DFT results

1. AlI3* dissociation into AlI2* and I* on Al-terminated Al3Ti(110) with 17.9 preadsorbed Ti atoms per nm², supercell area of 1.4 nm²: rev-vdW-DF2 (remark: this method missed its lab check on clean surfaces' barriers; the surface itself rearranges; the program warned about an electronic state; an adsorbate has partly split; it may split as it lands; the saddle is mainly another motion than the bond's breaking; further bonds break past the saddle) activation barrier from the adsorbed reactant 0.03 eV
2. the reaction N2H4* → NH2NH* + H* on Ru(10-15) precovered with 2.2 tmm per nm², 1.35 nm² cell, tmm: trimethylenemethane: RPBE//rev-vdW-DF2 (remark: the layer rearranges into a lower form than its reference; the layer has a lower arrangement that the search missed; counts from the reactant's rearranged layer; the search may have missed a lower arrangement of the layer) activation barrier from the adsorbed reactant 0.72 eV, reverse activation barrier from the separately adsorbed products 1.01 eV
3. surface decomposition of MoBr2* to MoBr* + Br* on the Si termination of Mo5Si3(110): RPBE//rev-vdW-DF2 activation barrier from the adsorbed reactant 1.13 eV
4. the reaction SiHI2* → SiHI* + I* on Sc/Si-terminated ScSi(010) (axes c < a < b): r2SCAN+rVV10//rev-vdW-DF2 (remark: the same calculation in rev-vdW-DF2 missed its lab check; the saddle has no imaginary mode on a rigid slab; a reactant or product has no intact minimum; further bonds break past the saddle) activation barrier from the adsorbed reactant 0.01 eV